formula & space group & case & method & remark & result \\
\hline
Au4Ag & C2/m & In substituting for Au, 1 in 24 & r2SCAN meta-GGA & - & lattice constant a 9.183 Å; lattice constant b 4.133 Å; lattice constant c 6.509 Å; mean distance from the doped site to its 12 nearest neighbours 2.929 Å; change in volume per atom 0.648 % \\
CuAg & P4/mmm & - & EAM (force field) & without LO-TO splitting & highest zone-center phonon 228 cm⁻¹ \\
VTi3Zr2C6 & P4/mmm & Ta on the Zr site (Ta_Zr), site fraction 1/8 & vdW-DF2 & - & density of states within about 0.4 eV of the Fermi level 0.305 states/eV per atom \\
Ni12Mn3Ta & P4/mmm & Fe on the Ni site (Fe_Ni) (site 3 of 5), doped with 8.33% iron & GGA-PBEsol & - & density of states within about 0.4 eV of the Fermi level 0.972 states/eV per atom; spin polarisation near the Fermi level 15.75 %; net spin moment of the cell 14.59 μB; largest spin moment on one atom 3.245 μB \\